Formula & Space group & Case & Theory & Result \\
\hline
Ti$_{2}$Rh & I4/mmm & K-on-Ti substitution, substitution level 1/18 & GGA-PBEsol & electronic density of states near the Fermi level (within about 0.4 eV) 0.794 states/eV per atom \\
CrGaAl$_{2}$ & I4/mmm & neutral Cr-on-Ga antisite, 32-atom host supercell & HISS & electronic density of states near the Fermi level (within about 0.4 eV) 0.242 states/eV per atom; spin polarization near the Fermi level 7.07 %; total spin magnetic moment of the cell 3.369 Bohr magnetons; largest single-site spin moment (m$_{max}$) 3.843 Bohr magnetons \\
ScZnSn & Pnma & - & HSEsol & electronic density of states near the Fermi level (within about 0.4 eV) 0.423 states/eV per atom \\
SrLaO & P-1 & neutral La vacancy (site 2 of 2), 36-atom host supercell & GGA-PBEsol & electronic density of states near the Fermi level (within about 0.4 eV) 0.926 states/eV per atom \\
HfCuZn & P31m & In substituting for Zn, 1 in 9 & r²SCAN & electronic density of states near the Fermi level (within about 0.4 eV) 0.515 states/eV per atom \\
Ta$_{5}$Nb$_{2}$C$_{7}$ & R-3m & - & HISS & electronic density of states near the Fermi level (within about 0.4 eV) 0.261 states/eV per atom \\
ScZn2Ga2 & I4/mmm & Si substituting for Ga, 1 in 10 & r²SCAN & electronic density of states near the Fermi level (within about 0.4 eV) 0.236 states/eV per atom \\
Y4BiTe3 & Cmmm & - & AM05 & electronic density of states near the Fermi level (within about 0.4 eV) 0.528 states/eV per atom \\
copper thiophosphate & P-43m & - & LDA & electronic density of states near the Fermi level (within about 0.4 eV) 0.179 states/eV per atom \\
BaTeSeS & Pmm2 & - & GGA-PBEsol & electronic density of states near the Fermi level (within about 0.4 eV) 0.207 states/eV per atom; mixing energy relative to BaTeSe$_{2}$ and BaTeS$_{2}$ in the P4mm structure 13.44 meV/atom \\
FeCo$_{4}$Pt$_{6}$Cu & Pmm2 & - & r²SCAN & electronic density of states near the Fermi level (within about 0.4 eV) 0.708 states/eV per atom; spin polarization near the Fermi level -55.27 %; largest single-site spin moment (m$_{max}$) 3.338 Bohr magnetons \\
Ca$_{3}$Cu$_{4}$Ga$_{4}$ & I-43m & - & HSE06 & electronic density of states near the Fermi level (within about 0.4 eV) 0.362 states/eV per atom \\
Ti$_{6}$AlAs$_{2}$ & P31m & neutral As vacancy, 27-atom host supercell & GGA-PBEsol & electronic density of states near the Fermi level (within about 0.4 eV) 0.873 states/eV per atom \\
KRuO4 & I41/a & Sr substituting for K, 1 in 4 & GGA-PBEsol & electronic density of states near the Fermi level (within about 0.4 eV) 0.533 states/eV per atom; spin polarization near the Fermi level 46.46 %; total spin magnetic moment of the cell 4.975 Bohr magnetons; largest single-site spin moment (m$_{max}$) 0.527 Bohr magnetons \\
TaNbCo$_{4}$Ga$_{2}$ & P4/mmm & - & WC & electronic density of states near the Fermi level (within about 0.4 eV) 0.497 states/eV per atom; spin polarization near the Fermi level 6.60 %; largest single-site spin moment (m$_{max}$) 0.968 Bohr magnetons; MCA energy (positive for easy-axis anisotropy) 0.015 meV/atom; E$_{MCA}$/V (easy axis positive) 0.194 MJ/m³; μ$_{orb}$ of the most magnetic element 0.049 Bohr magnetons \\
Hf$_{6}$MnSn$_{2}$ & P-62m & Bi-on-Sn substitution, substitution level 1/6 & r2SCAN+rVV10 & electronic density of states near the Fermi level (within about 0.4 eV) 0.813 states/eV per atom \\
Ru$_{2}$NiAgAl$_{6}$ & Amm2 & - & WC & electronic density of states near the Fermi level (within about 0.4 eV) 0.218 states/eV per atom \\
Y$_{4}$SiSb$_{2}$ & I-42d & Hf-on-Y substitution, substitution level 1/16 & r²SCAN & electronic density of states near the Fermi level (within about 0.4 eV) 0.758 states/eV per atom \\
Ti$_{2}$PdSi$_{2}$ & C2/m & neutral Si-on-Pd antisite, 30-atom host supercell & BEEF-vdW & electronic density of states near the Fermi level (within about 0.4 eV) 0.602 states/eV per atom \\
L10 NiFe & P4/mmm & Pd substituting for Fe, 25% Pd & WC & electronic density of states near the Fermi level (within about 0.4 eV) 0.811 states/eV per atom; spin polarization near the Fermi level -59.03 %; total spin magnetic moment of the cell 11.32 Bohr magnetons; largest single-site spin moment (m$_{max}$) 2.838 Bohr magnetons \\
Pd$_{2}$InO$_{4}$ & C2/c & Sn-on-In substitution, substitution level 1/4 & HSE06 & electronic density of states near the Fermi level (within about 0.4 eV) 0.134 states/eV per atom \\
BaScO3 & Pm-3m & - & HSE06 & electronic density of states near the Fermi level (within about 0.4 eV) 0.799 states/eV per atom \\
HfZrAg & P4/nmm & neutral Hf vacancy, 24-atom host supercell & HSE03 & electronic density of states near the Fermi level (within about 0.4 eV) 0.757 states/eV per atom \\
BaLa$_{2}$Zn$_{3}$ & P4/mmm & - & HSE06 & electronic density of states near the Fermi level (within about 0.4 eV) 0.717 states/eV per atom \\
Mg$_{3}$Y$_{3}$Zn$_{2}$Al & P31m & neutral Al-on-Mg antisite, 27-atom host supercell & LDA & electronic density of states near the Fermi level (within about 0.4 eV) 0.664 states/eV per atom \\
Tc2P3 & C2/m & neutral P vacancy (site 3 of 3), 30-atom cell & HSE06 & electronic density of states near the Fermi level (within about 0.4 eV) 0.283 states/eV per atom \\
Ba$_{2}$PdCu$_{3}$Sb$_{4}$ & C222 & Ge-on-Sb substitution (site 2 of 3), substitution level 1/12 & HSEsol & electronic density of states near the Fermi level (within about 0.4 eV) 0.318 states/eV per atom \\
Sc8Si3Te4Se & R-3m & W substituting for Sc (next to 3 Si and 3 Te), 1 in 16 & r²SCAN & electronic density of states near the Fermi level (within about 0.4 eV) 0.386 states/eV per atom \\
TiMo$_{3}$S$_{5}$Se$_{3}$ & Cm & - & LDA & electronic density of states near the Fermi level (within about 0.4 eV) 0.335 states/eV per atom \\
Ni3ZnC & Pm-3m & - & LDA & electronic density of states near the Fermi level (within about 0.4 eV) 0.705 states/eV per atom \\
Zr$_{2}$PtNi$_{2}$ & P4/mbm & - & BEEF-vdW & electronic density of states near the Fermi level (within about 0.4 eV) 0.715 states/eV per atom \\
GaInAsSb & P2/m & - & OFR2 & electronic density of states near the Fermi level (within about 0.4 eV) 0.195 states/eV per atom \\